First-principles data

[r²SCAN] AgCu2PSe4 (I-42m): shear elastic modulus = 20 GPa, Young's modulus (Y) = 54 GPa
[r²SCAN] orthorhombic Lu6Fe4Pd5 (Cmmm, #65): atomic volume = 18.7 A^3/atom
[r²SCAN] TaWCN (P3m1): magnetic moment = 0.00 Bohr magnetons per atom
[r²SCAN] monoclinic AlTaO4(001) (C2/m, #12) (remark: with the H2O split): adsorption energy (E_ads) of H2O = -1.21 eV
[r²SCAN+rVV10] K2MoO4 (Fd-3m): ΔH_f = -2.27 eV atom⁻¹; vs experimental value: K2MoO4 (C2/m): formation enthalpy -1498.7 kJ/mol (298 K)
[r²SCAN+U] tetragonal RaCuO2 (P4/mmm, #123): atomic volume = 16.2 A^3/atom
[r²SCAN] monoclinic YMnFeO4 (C2/m, #12): energy change from FM to the most stable non-FM ordering = -199 meV per magnetic atom
[HSE06] rhombohedral Cs4Zn5W6O25 (R3, #146): computed band gap = 5.17 eV
[r²SCAN] orthorhombic Ba3GeO (Pnma, #62): D_calc = 5.35 g/cc, energy above the convex hull of competing phases = -29 meV/atom, cohesive energy = 4.08 eV atom⁻¹
[r²SCAN] orthorhombic CaGeSiO5 (P212121, #19): ΔH_f = -2.68 eV atom⁻¹
[the study of a defect in HSE06 (on r²SCAN's structures)] hexagonal LaNb7O19 (P-6c2, #188), tungsten substituting for niobium (WNb): E_C − E_D of the dopant (HSE06) = 0.37 eV, HSE06 depth of the defect's deepest level from the nearer band edge = 0.37 eV
[r²SCAN+rVV10] monoclinic Cu2BeSiTe4 (Pc, #7): B_0 = 62 GPa
[PBEsol] alpha-Y2Si2O7 (P-1): computed band gap = 4.82 eV
[r²SCAN+rVV10] rhombohedral Cu4Sn2I (R-3m, #166): magnetic moment = 0.00 Bohr magnetons per atom
[r²SCAN] MgCo4ZnB4 (P2/c): magnetic moment = 0.00 Bohr magnetons per atom
[r²SCAN] orthorhombic Ga3AlSbAs3(122) (Pmm2, #25): γ_surf = 0.68 J m-2